| formula | system | theory | remark | decadic logarithm of the reverse reaction rate constant, k in s⁻¹, at 250 °C |
|---|---|---|---|---|
| clean tungsten (110) surface | reaction [C5H14NSi]* + Mo(NtBu)2(NMe2)2 → NMe2* + [C5H14NSi]Mo(NtBu)2(NMe2)* (Mo(NtBu)2(NMe2)2 = bis(tert-butylimido)bis(dimethylamido)molybdenum) at a full inhibitor layer of (dimethylamino)trimethylsilane (bound by SiMe3(NMe2) → SiC5H14N* + ½ H2; 2.0 per nm²), 1.48 nm² slab cell, gas phase at 10 Pa | transition-state theory on optB88-vdW//r²SCAN+rVV10 | not checked against measurements; with estimated vibrations | -1.3 |